First-principles data

Task: estimate the PET-OMat-S (machine-learned potential) result for BaPt₂P (space group I4₁/amd) ((110)-plane biaxial strain: +4.5%, cell clamped out of plane).
Answer: total energy per atom referenced to zero strain 58.43 meV/atom and avg. in-plane stress (+ = tension) 6.990 GPa